Computed values

Within HSE06 hybrid DFT, La substituting for Y in Y2RuAgC (space group P4/mmm) (1 in 12) is found to have a substitutional energy of 0.53 eV.
Within HISS, Ba3Fe2PbO9 (space group P-3m1) is found to have a maximum spin magnetic moment on a single atom of 3.825 μB.
Hf2TiVO8 (space group Pmmm, #47) was studied in MS-B86bl, where its calculated widest band gap in the vicinity of the Fermi level equals 0.470 eV and its calculated occupied-unoccupied gap equals 0.362 eV.
Within r2SCAN+rVV10, VP2S6 (space group R3) is found to have a calculated VBM–CBM gap of 0.00 eV.
Within r2SCAN meta-GGA, Zn_In in ordered In0.5Ga1.5NSb (space group C2, #5) (1/4 substitution) is found to have a unit-cell parameter a of 11.54 Å, a cell parameter along the b axis of 5.387 Å, a unit cell dimension c of 5.497 Å, a mean dopant–neighbour distance over the 2 closest atoms of 2.075 Å and a relative variation of the volume per atom of -1.546 %.
ordered Mg0.5Hg4.5BeS3Te3 (space group Cm, #8) was studied in SCAN+rVV10 (remark: doubtful: it includes the strain energy of another functional's geometry), where its formation energy equals -0.30 eV atom⁻¹.
Within DFT (PBEsol), the (110) surface of V5Cr4Ni (space group P4/mmm) (8.2 Å film) is found to have a density of states N(E) averaged over approximately E_F ± 0.2 eV of 1.109 states/eV per atom.
Within HSE06 hybrid DFT, a (11-20)-oriented Co2Ag3Cu surface (space group P3m1, #156) (film thickness 8.1 Å) is found to have a magnetic moment per atom of 0.68 μ_B/atom.
The (10-10) surface of SrPt3Si2 (space group P63/mmc) (10.9 Å film) was studied in HSE06 hybrid DFT (remark: doubtful: it includes the strain energy of another functional's geometry), where its γ_surf equals 1.60 J m⁻².
The (001) surface of Co2PtNi2 (space group C2/m) (12.1 Å film) was studied in r2SCAN meta-GGA, where its workfunction equals 4.22 eV.
Ga_Al in AgZn2AlSe4 (space group I-42m, #121) (1/5 substitution) was studied in HSE06 hybrid DFT, where its calculated widest band gap in the vicinity of the Fermi level equals 2.080 eV and its calculated occupied-unoccupied gap equals 2.080 eV.
Within r2SCAN meta-GGA, neutral V_La in CaLa2Bi9 (space group P4/mmm, #123) (24 atoms per supercell) is found to have a density of states N(E) averaged over approximately E_F ± 0.4 eV of 0.584 states/eV per atom.